r2SCAN meta-GGA predicts that phosphorus-doped SiGe (F-43m) with a dopant concentration of 8.7×10²⁰ atoms/cm³ (3.7% of the silicon replaced) (chemically ordered alloy, ordered neutral dopants, lattice constants fixed at pristine r2SCAN values, dopant site symmetry -43m) (remark: not checked against measurements) has a mean nearest-neighbour distance of phosphorus of 2.422 Å, an off-site displacement of the phosphorus atom of 0.00 Å and an average bond length of the replaced host atom before doping of 2.402 Å.

r²SCAN+rVV10 predicts that P-substituted 2H-WS₂ (P63/mmc, 6.25% of the S sublattice, 2.3×10²¹ dopants/cm³) (bulk layered crystal, periodic array of neutral dopants, at the undoped r2SCAN+rVV10 lattice, site symmetry 3m) (remark: not checked against measurements) has a mean nearest-neighbour distance of phosphorus of 2.412 Å, an off-site displacement of the phosphorus atom of 0.04 Å and an average bond length of the replaced host atom before doping of 2.409 Å.

r2SCAN meta-GGA gives Ge (Fd-3m) with P on 0.463% of the Ge sites (2.0×10²⁰ cm⁻³) (periodic array of neutral dopants, at the undoped r2SCAN lattice, site symmetry -43m) (remark: not checked against measurements) a mean nearest-neighbour distance of phosphorus of 2.429 Å, an off-site displacement of the phosphorus atom of 0.00 Å and an average bond length of the replaced host atom before doping of 2.458 Å.

r²SCAN+rVV10 gives P-substituted 2H-MoS₂ (P63/mmc, 6.25% of the S sublattice, 2.3×10²¹ dopants/cm³) (bulk layered crystal, periodic array of neutral dopants, at the undoped r2SCAN+rVV10 lattice, site symmetry 3m) (remark: not checked against measurements) a mean nearest-neighbour distance of phosphorus of 2.406 Å, an off-site displacement of the phosphorus atom of 0.06 Å and an average bond length of the replaced host atom before doping of 2.405 Å.

r2SCAN meta-GGA predicts that the 4H polytype of SiC (P6₃mc) with phosphorus substituted for 2.78% of its carbon atoms (1.3×10²¹ dopants per cm³) (periodic array of neutral dopants, site beside 4 Si (hexagonal), at the undoped r2SCAN lattice, site symmetry 3m) (remark: not checked against measurements; another form is close in energy, and other methods may prefer it) has a mean nearest-neighbour distance of phosphorus of 2.137 Å, a shortest bond length around P of 2.132 Å, a longest bond length around P of 2.151 Å, an off-site displacement of the phosphorus atom of 0.00 Å, an average bond length of the replaced host atom before doping of 1.886 Å and an average linear lattice strain if the cell were allowed to relax of 0.561 %.